amorphous In-Ga-Zn oxide (In:Ga:Zn = 4:2:3), O atom (of a hydroxyl; neighbours Zn at 1.98 Å (which has 4 O), In at 2.17 Å (5 O), In at 2.58 Å (5 O); H at 0.982 Å; 0.98 Å from the defect) at interstitial H (charge +1; as a hydroxyl; nearest metals Zn at 2.5 Å, In at 2.6 Å, In at 2.9 Å, In at 3.1 Å and Ga at 3.2 Å) by r2SCAN (remark: not checked against measurements; a learned potential made the glass; without the cell's charged background, about 0.2 eV higher per unit of positive charge; with the core hole its sign may differ) => initial-state O 1s binding-energy shift (relative to its element's mean in the defect-free film) 1.19 eV, initial-state O 1s binding-energy shift (relative to the same atom without the defect) 1.54 eV
OH-covered amorphous SiO₂ (4.1 nm⁻²), etch step (*O)3Si(OH) + HF(g) → (*O)3SiF + H2O(g) (HF replacing OH), at one SiO₄ unit with initial-state Si–O distances of 1.59, 1.61, 1.64 and 1.65 Å, lateral cell area 1.45 nm² by rev-vdW-DF2//r2SCAN+rVV10 (remark: not checked against measurements; one patch of a glass that a learned potential made; one site of one small amorphous model; the surface is metastable, as it has a lower form) => adsorption energy before reaction (negative if bound) -0.70 eV, reaction energy (from the separated reactants to the separated products) -0.09 eV, reaction energy (from the separated reactants to the separated products, at the best site found) -0.25 eV, reaction energy (from the separated reactants to the adsorbed products, before desorption) -0.73 eV, desorption energy of the gaseous product 0.64 eV
Hf₀.₅Zr₀.₅O₂ (polar orthorhombic Pca2₁) doped with Mg on 3.12% of the cation sublattice and charge-balanced by vacancies on 1.56% of O sites, (111) film, in-plane biaxial strain 0%, a single quasi-random Zr₁₆Hf₁₅MgO₆₃ configuration by r2SCAN+rVV10 => volume per cation site 33.54 Å³, mean polar displacement of the anions from their fluorite sites 0.272 Å, mean in-plane stress (positive if tensile) 0.4 GPa
beta-MoSi2 (P6222), interstitial Mg by r2SCAN (remark: the guest may have taken a host atom's site; this charge state isn't settled; may be far off, from a poor partition) => Bader charge of the Mg atom (defect charge 0) 1.57 e
monoclinic hafnia, vacancy–nitrogen complex (VO–NO), charge 0, spin 1/2, on the O site with 4 Hf at a mean 2.20 Å and the O site with 3 Hf at a mean 2.08 Å, about C1 symmetry, nucleus: Hf with 7 O at 2.05 to 2.25 Å, 3.37 Å from the atom with the most spin by r2SCAN on HSE06 geometries => net spin on the atom (in its Voronoi cell) 0.006 electrons
polar o-phase HfO₂ (Pca2_1) doped with La on 6.25% of cation sites, with 1.56% of the O sites vacant for charge compensation and a further 3.12% vacant uncompensated, at zero stress, single quasirandom Hf₃₀La₂O₆₁ supercell without domain walls, tensor axes: 1 long axis, 3 along P (P = 0 in fluorite) by r2SCAN+rVV10 => clamped-ion piezoelectric constant e33 0.54 C/m², internal-strain part of the piezoelectric constant e33 -2.12 C/m², clamped-ion elastic constant C33 423 GPa
scandium trialuminide (No. 221), cobalt substituting for aluminum (CoAl) by r2SCAN + defect scattering theory (remark: not checked against measurements; may not be converged with the cell's size; it's magnetic in only some functionals) => residual resistivity in the dilute limit 15.9 μΩ cm per at.%
polar orthorhombic (Pca21) HfO2 with Si on 6.25% of the cation sites, with the dopants filling adjacent cation planes in turn, normal to the polar phase's c axis, stress-free, Hf30Si2O64 cell, uniform polarization reversal with oxygen crossing the cation planes, through Pbcm by r2SCAN+rVV10 => mean travel of the anions relative to the cations 0.774 Å, effective charge of an anion over its travel -2.03 e
Si nitride Si-N bond cleavage by HF + H₃O⁺ (Si(NHSiH₃)₂(NH₂)-NH₂ cluster, water as solvent), extra explicit H2O: 3, etchant: 1 mol/L, preassociated, mechanism: associative by B3LYP-D4/C-PCM (remark: this method missed its lab check; rough, as its top isn't a saddle; ωB97M-V's Si-N barriers are far below those from measured etch rates) => Gibbs energy rise at 25 °C (between the two points that set ωB97M-V's barrier) 32.9 kJ/mol
the gas-phase ion-pair formation e⁻ + SeHCl → SeCl⁺ + H⁻ + e⁻ by PBE0-D3(BJ)//ωB97X-D3(BJ) (remark: not checked against measurements) => thermochemical threshold energy at 0 K 11.61 eV
copper dialuminide (No. 140), interstitial iodine diffusion, kick-out path with I replacing lattice Al, slowest axis, lying in the (001) plane by PBEsol + harmonic transition-state theory on rescaled r2SCAN geometries and vibrations (remark: not checked against measurements; the small cell strains the interstitial, raising its energy; the small cell strains the saddle, raising its energy; the whole cell distorts at a saddle, so it may depend much on the cell's size; one saddle of the network is mostly a move of host atoms, with an assumed prefactor; most of the impurity would be trapped at vacancies, so a measured diffusivity would be lower) => log10 of the diffusivity in m²/s (100 °C) -25.9, log10 of the diffusivity in m²/s (400 °C) -17.4, log10 of the diffusivity in m²/s (800 °C) -13.4, activation energy of diffusion (Arrhenius slope at 400 °C) 1.42 eV, log10 of the diffusion prefactor D0 in m²/s (400 °C) -6.7
free-standing (001) slab of monoclinic (P21/c) Hf₀.₅Zr₀.₅O₂ with 6 cation layers, interleaved Hf and Zr atomic planes, adsorbate-free by PBEsol on r2SCAN+rVV10 geometries (remark: not checked against measurements) => surface energy (mean of both faces) 1.62 J/m2, energy relative to the bulk monoclinic (P21/c) phase 448.2 meV per cation, energy of the crystal that it was cut from relative to the bulk monoclinic (P21/c) phase 0.1 meV per cation, magnitude of the difference between its faces' vacuum levels 0.10 eV
isolated system of one neutral yttrium atom and one neutral cesium atom, classical trajectories on the repulsive branch of the lowest potential curve found, at the stated c.m. energy by scalar-relativistic Hartree-Fock (remark: not checked against measurements) => momentum-transfer cross section (at 100 eV) 6.27 Å², momentum-transfer cross section (at 300 eV) 3.73 Å², momentum-transfer cross section (at 1000 eV) 1.94 Å², momentum-transfer cross section (at 3000 eV) 1.03 Å²
Si substituting for Mo at the coincidence interface of tetragonal MoSi2(110) with β-Si3N4(0001), one antisite atom per 0.53 nm², matched at 3:1 surface cells, rotated by 29.9°, Si3N4 strained by 3.1% and 2.8% by r2SCAN (remark: not checked against measurements; an idealized interface, with no sites tried inside the Si3N4; the two sides sheared, so it depends on the coverage; the fracture surfaces are metastable; includes a transfer of charge that parted faces wouldn't have) => free-surface segregation energy from a substitutional site in bulk MoSi2 (negative if bound) (antisite atom on the Si3N4 fracture surface) -4.38 eV
IGZO (No. 10), oxygen self-interstitial (Oᵢ), Ga and Zn ordered in rows, charge -2, atom: Zn with 6 O at 2.01 to 2.38 Å, 2.1 Å from the defect by r2SCAN ΔSCF (remark: such values missed their lab check, which had only other elements) => core-level Zn 2p binding-energy shift (relative to the perfect crystal) -0.93 eV, initial-state part of the Zn 2p shift (relative to the perfect crystal) -0.99 eV, final-state (screening) part of the Zn 2p shift (relative to the perfect crystal) 0.06 eV
N interstitial in a TiN(001)/amorphous SiO₂/TiN(001) stack containing 1.7 additional O per nm², N = 8.6×10¹³ cm⁻², 2.0 Å from the electrode's outermost plane at interface 1 by HSE06 (remark: one site in one model; another form of the defect shifts it differently; only its sign was checked against measurements) => shift of the electron barrier (positive if the effective work function rises) 0.26 eV
zinc-blende Si₀.₅Ge₀.₅, cobalt substituting for silicon (CoSi), alloy with ordered site occupancy, spin-only moment 2 μ_B at charge state -1, 3 μ_B at charge state -2 by DD-r2SCAN (remark: from an extrapolated curve; such barriers missed their lab check, and real ones can be far lower) => classical capture barrier from the configuration-coordinate curves (hole capture at charge -2) 1.23 eV
an O vacancy holding two H in amorphous Ga-Zn oxide (Ga:Zn = 2:1), mean over 3 sites with 3 Ga around the site, Fermi level at the conduction band minimum, against ½O2 and ½H2 by HSE06 (remark: a learned potential made the glass; not checked against measurements) => formation energy (charge 0) 4.24 eV
diamond (carbon), interstitial argon diffusion, path: the lowest for long-range travel, charge 0 by r2SCAN => migration barrier 2.55 eV
bare α-Al2O3(0001), surface Al atom (bonded to 6 O; 0.6 Å below the adsorbate-free surface's top heavy atom) beside intact adsorbed AlEt3, coverage 0.73 per nm² by r2SCAN+rVV10 (remark: at best metastable, as a reacted form is lower) => shortest bond length Al-O 1.73 Å, longest bond length Al-O 2.24 Å
clean tungsten (110) surface, reaction Hf(OiPr)4 → Hf(OiPr)3* + OiPr* (Hf(OiPr)4 = tetraisopropoxohafnium) at a full inhibitor layer of acetylacetone (enol) (bound by Hacac → C5H7O2* + ½ H2; 2.7 per nm²), less one molecule per cell,, supercell area 1.48 nm², p_gas = 10 Pa by transition-state theory on optB88-vdW//r2SCAN+rVV10 (remark: not checked against measurements; a higher saddle may lie on the way; from a constrained structure, not a true saddle; with estimated vibrations) => Arrhenius activation energy of the reaction from the adsorbed state (250 °C) 0.24 eV, log10 of the rate constant of the reaction from the adsorbed state in s⁻¹ (250 °C) 10.8, log10 of the reverse rate constant in s⁻¹ (250 °C) 10.7, log10 of the forward rate per site in s⁻¹, ignoring the reverse reaction (250 °C) 4.1
bare GaN(10-10), etch step (*N)2(*NH)GaCl → the surface without it + GaCl(g) (GaCl leaving; once the site has reacted with 1 HCl), 0.99 nm² cell by rev-vdW-DF2//r2SCAN+rVV10 (remark: not checked against measurements; it's only for a move to another site) => reaction energy (to the adsorbed products, before desorption) 3.19 eV
gas-phase reaction WCl6 + H2O → WCl5(OH) + HCl by transition-state theory on r2SCAN-D4//PBE0-D3(BJ) (remark: not checked against measurements; the barrier from the reactants' complex may be much higher) => log10 of the rate per molecule in s⁻¹ under 100 Pa of the co-reactant (200 °C) -5.5, log10 of the rate per molecule in s⁻¹ under 100 Pa of the co-reactant (300 °C) -4.0, log10 of the rate per molecule in s⁻¹ under 100 Pa of the co-reactant (400 °C) -2.8
gas-phase ion-pair formation e⁻ + SnCl4(py) → SnCl4⁻ + pyridine⁺ + e⁻, py: pyridine by r2SCAN-D4//ωB97X-D3(BJ) (remark: not checked against measurements) => thermochemical threshold energy at 0 K 6.94 eV
N dangling bond (backed by two Si) near the interface of Si₃N₄ on the polar faces of Al₀.₂₅Ga₀.₇₅N, 3.3 Å into the amorphous Si3N4 from interface 1, the metal face, (0001), of Al0.25Ga0.75N against Si3N4, Fermi level at the VBM of Al0.25Ga0.75N, against H2 molecules by r2SCAN (remark: one site in one model; not checked against measurements) => formation energy from the H-passivated site (charge 0) 2.38 eV
a-In–Ga–Zn–O with cation ratio In:Ga:Zn = 5:1:3, O atom (neighbours Ga at 1.97 Å (which has 6 O), In at 2.10 Å (6 O), In at 2.11 Å (6 O), In at 2.40 Å (5 O)), pristine structure from quench run 4, 1 eV line broadening, absolute energy scale set by the measured peak of ZnO by r2SCAN with half a core hole (remark: not checked against measurements; a learned potential made the glass) => peak cross-section of the O K-edge absorption (1st of 2 peaks) 1.08 Mb, peak cross-section of the O K-edge absorption (2nd of 2 peaks) 0.98 Mb
the aqueous cleavage of the Sc-O bond of Sc(OH)2(H2O)-OSc(OH)2(H2O) (a cluster model of Sc2O3) by H2O2 (keeping its O-O bond), 3 further explicit waters, etchant at 1 mol/L, an alternative to the lowest path found, a path on which the metal first binds the new group by r2SCAN-D4/SMD//B3LYP-D4 (remark: this method missed its lab check; the metal has fewer neighbors than in many solids, so may react far more easily than its film; the metal may hold too few waters; ωB97M-V's barriers on metals are below measured ones; forms with a further bridge, which can be much lower, were left out) => Gibbs energy barrier at 25 °C (largest rise from the reactants or any minimum reached first) 60.0 kJ/mol
thermal Ru ALD on Ru(0001) using Ru(C₆H₆)(chd) followed by N₂O, doses: 10 Pa for 2 s then 100 Pa for 10 s, with 5 s purges, chd: 1,3-cyclohexadiene by a mean-field microkinetic model on rev-vdW-DF2 (worse than guessing on published processes) (remark: this model missed its lab check; the model has no sink for the precursor's carbon, so any that stays limits growth; no growth of Ru, with solid C favoured; that may be false, as this functional puts deposition too far uphill) => net Ru growth per cycle (100 °C) 0.00 atoms/nm², net Ru growth per cycle (200 °C) 0.00 atoms/nm²
polar orthorhombic (Pca21) ZrO2 with Y on 6.25% of the cation sites and compensating vacancies on 1.56% of the O sites, clamped to the polar phase's (111) plane at -1% biaxial strain, in its own lowest orientation, one quasi-random Zr30Y2O63 cell by r2SCAN+rVV10 (remark: not checked against measurements) => computed band gap (counting any defect levels) 3.71 eV
CH₃Br adsorbed on Si-terminated t-WSi₂(112) by optB88-vdW//rev-vdW-DF2 (remark: the same calculation in rev-vdW-DF2 missed its lab check on binding energies) => harmonic free energy of adsorption at 10 Pa (200 °C) 0.59 eV, harmonic free energy of adsorption at 10 Pa (300 °C) 0.80 eV, harmonic free energy of adsorption at 10 Pa (400 °C) 1.00 eV
a-In–Ga–Zn–O with cation ratio In:Ga:Zn = 3:1:1, In atom (with a share of the trapped electrons; neighbours O at 2.11, 2.24, 2.27 and 2.31 Å; nearest metal In at 2.85 Å; 1.9 Å from the defect) at an O vacancy (charge 0; the missing O was bonded to 4 In; nearest metals In at 1.9 Å, In at 2.0 Å, In at 2.6 Å, In at 2.6 Å and In at 3.6 Å) by r2SCAN (remark: not checked against measurements; a learned potential made the glass; with the core hole its sign may differ) => initial-state In 1s binding-energy shift (relative to its element's mean in the defect-free film) 0.52 eV, initial-state In 1s binding-energy shift (relative to the same atom without the defect) 0.41 eV
thermal ALD of Rh on Rh(211) from Rh(acac)3, then SiH4, doses: 10 Pa for 2 s then 100 Pa for 10 s, with 5 s purges, acac: acetylacetonate by a mean-field microkinetic model on RPBE//rev-vdW-DF2 (worse than guessing on published processes) (remark: this model missed its lab check; every site acts as a step edge in the model; the model has no sink for the precursor's carbon, so any that stays limits growth; saturation is unsure, as dense layers rebuild the surface; no growth of Rh, with solid Si favoured; that may be false, as this functional puts deposition too far uphill) => net Rh growth per cycle (400 °C) 0.00 atoms/nm²